Calculated properties

When CoCl adsorbed on the (100) face of CoSi terminated by both cobalt and silicon and already bearing 13.7 silicon adatoms per square nanometer (slab cell with a surface area of 1.17 nm²) is calculated with r2SCAN+rVV10//rev-vdW-DF2 (remark: the same calculation in rev-vdW-DF2 missed its lab check on clean surfaces; the surface itself rearranges; the layer rearranges into a higher form than its reference, and a lower one may exist; the slab's lower magnetic state isn't used), the ΔE$_{f}$ (vs. Co(s), HCl(g), H$_{2}$(g)) is -1.55 eV.
We ran optB88-vdW//rev-vdW-DF2 on Si(CH$_{3}$)$_{3}$ adsorbed on Al/Cu-terminated θ-CuAl$_{2}$(101) (remark: the same calculation in rev-vdW-DF2 missed its lab check) and found that its energy of formation from CH$_{4}$(g), SiH$_{4}$(g) and H$_{2}$(g) is 0.23 eV.
When SiH3N(C(CH3)(NCH(CH3)2))(CH(CH3)2) adsorbed on Ni/Si-terminated NiSi(010) (axes b < a < c) is calculated with RPBE//rev-vdW-DF2 (remark: the same calculation in rev-vdW-DF2 missed its lab check; a lower, chelated state may have been missed; may include a sideways shift of the top layer, which this method favours), the formation energy with CH$_{4}$(g), NH$_{3}$(g), SiH$_{4}$(g) and H$_{2}$(g) as reference species is 8.03 eV.
When SiH$_{3}$ on Ru(0001) with 5.9 preadsorbed Cl atoms per nm² (slab cell with a surface area of 1.02 nm²) is calculated with r2SCAN+rVV10//rev-vdW-DF2 (remark: the same calculation in rev-vdW-DF2 missed its lab check on clean surfaces), the formation energy (reference species: SiH$_{4}$(g), H$_{2}$(g)) is -2.00 eV and the adsorption energy difference from the bare surface (positive if weaker) is 0.98 eV.
When atomic O adsorbed on Mo(321) precovered with 10.8 O per nm² (1.67 nm² cell) is calculated with r2SCAN+rVV10//rev-vdW-DF2 (remark: the same calculation in rev-vdW-DF2 missed its lab check on clean surfaces), the formation energy (reference species: H$_{2}$O(g), H$_{2}$(g)) is -1.28 eV.
When N_O near the SiO$_{2}$/Al$_{0.25}$Ga$_{0.75}$N heterointerface on the polar faces (1.2 Å into the amorphous SiO2 from interface 2, the N face, (000-1), of Al0.25Ga0.75N against SiO2, at a site bonded to 2 Si, Fermi level at the VBM of Al0.25Ga0.75N, against N2 molecules and O2 molecules) is calculated with r2SCAN (remark: one site in one model; not checked against measurements), the formation energy for a defect charge of 0 is 4.18 eV and the formation energy for a defect charge of -1 is 5.55 eV.
When Al(CH$_{3}$)$_{2}$ on Al/Co-terminated CoAl(110) at an initial Al adatom coverage of 14.3 × 10¹⁴ cm⁻² (slab cell with a surface area of 0.91 nm²) is calculated with RPBE//rev-vdW-DF2 (remark: the same calculation in rev-vdW-DF2 missed its lab check on clean surfaces; an adsorbed state may be short-lived), the ΔE$_{f}$ (vs. Al(s), CH$_{4}$(g), H$_{2}$(g)) is 1.20 eV and the adsorption energy difference from the bare surface (positive if weaker) is 0.64 eV.
When atomic H adsorbed on Si-terminated tetragonal WSi2(112) precovered with 14.5 Si per nm² (1.24 nm² cell) is calculated with rev-vdW-DF2 (remark: this method missed its lab check on clean surfaces; the surface itself rearranges; the search may have missed a lower arrangement of the layer), the formation energy referenced to gas-phase H$_{2}$ is -0.70 eV and the adsorption energy difference from the bare surface (positive if weaker) is -0.13 eV.
We ran HISS on interstitial molecular O$_{2}$ in amorphous indium gallium oxide (In:Ga = 2:1) (at a site beside a void where it rests at charge 0 as a triplet O2 molecule, with O bonded to In at 2.33 Å, In at 2.52 Å, and O bonded to In at 2.64 Å, In at 2.65 Å, Fermi level at the conduction band minimum, against O2 gas) (remark: a learned potential made the glass; not checked against measurements, and a related check on crystals missed; without dispersion; one site in one model) and found that its energy of formation for charge state -1 is 0.54 eV and its energy of formation for charge state -2 is -0.95 eV.
We ran HISS on Al on Ga's site near the interface of pseudomorphic Al0.25Ga0.75N on GaN(0001) (1.0 Å into the GaN from interface 1, the Ga face, (0001), of GaN against Al0.25Ga0.75N, at a site bonded to 4 N, Fermi level at the VBM of GaN, against fcc Al and α-Ga) (remark: one site in one model; a hybrid's energy for a metal is a doubtful reference; not checked against measurements) and found that its formation energy for a defect charge of 0 is -1.94 eV.
We ran r2SCAN+rVV10//rev-vdW-DF2 on RhO(CH$_{2}$CHCH$_{2}$)_ads on rhodium (100) (remark: the same calculation in rev-vdW-DF2 missed its lab check) and found that its E$_{f}$ (vs. Rh(s), CH$_{4}$(g), H$_{2}$O(g), H$_{2}$(g)) is 2.69 eV.
We ran rev-vdW-DF2 on SiHCl$_{2}$ on Ru/Si-terminated RuSi(110) (CsCl type) with 12.3 O/nm² precoverage (slab cell with a surface area of 0.97 nm²) (remark: this method missed its lab check on clean surfaces; the surface itself rearranges; the layer rearranges into a lower form than its reference; the search may have missed a lower arrangement of the layer; may include a further rebuilding of the surface) and found that its energy of formation from HCl(g), SiH$_{4}$(g) and H$_{2}$(g) is -1.69 eV and its adsorption energy difference from the bare surface (positive if weaker) is 1.42 eV.
We ran RPBE//rev-vdW-DF2 on NiCl on N(CH$_{3}$)$_{2}$-covered, Si-terminated NiSi$_{2}$(111) (N(CH$_{3}$)$_{2}$ coverage 3.5 nm⁻²) (slab cell with a surface area of 1.15 nm²) (remark: the same calculation in rev-vdW-DF2 missed its lab check on clean surfaces) and found that its ΔE$_{f}$ (vs. Ni(s), HCl(g), H$_{2}$(g)) is -0.81 eV and its adsorption energy difference from the bare surface (positive if weaker) is 0.34 eV.
When C on Si's site near the interface of pseudomorphic Si0.75Ge0.25 on Si(001) (2.1 Å into the Si0.75Ge0.25 from interface 1, at a site bonded to 4 Si, Fermi level at the VBM of Si0.75Ge0.25, against graphite and Si) is calculated with HISS (remark: one site in one model; not checked against measurements), the formation energy for a defect charge of 0 is 1.82 eV.
We ran rev-vdW-DF2 on CCOH adsorbed on the Al/Ru-terminated RuAl(110) surface (remark: this method missed its lab check) and found that its energy of formation from CH$_{4}$(g), H$_{2}$O(g) and H$_{2}$(g) is 2.97 eV.
We ran HISS on a vacancy on the Si site near the Al$_{2}$O$_{3}$-on-4H-SiC(0001) interface (1.4 Å into the 4H-SiC from interface 2, the C face, (000-1), of 4H-SiC against Al2O3, at a site bonded to 4 C, Fermi level at the VBM of 4H-SiC, against Si) (remark: one site in one model; the defect moves or rebonds away from this site; not checked against measurements) and found that its formation energy for a defect charge of +1 is 1.29 eV and its formation energy for a defect charge of 0 is 4.38 eV.